* YAG (yttrium aluminium garnet): MS2 bulk modulus 185 GPa [measured: bulk modulus 185 GPa (garnet, single crystal)]
* rock salt yttrium monoantimonide in Fm-3m, No. 225: PET-OMat, Reuss's bound at 300 K, on a structure that the potential relaxed and DFT didn't bulk modulus 54 GPa [measured: bulk modulus 66 GPa (NaCl type)]